Computed values

Within r2SCAN+U, CoPtSbO6 (P42nm) is found to have a ΔE_hull of 12 meV atom⁻¹, a mass per unit volume of 8.03 g/cm3 and an energy of formation including the spin-orbit interaction of -1.223 eV per atom.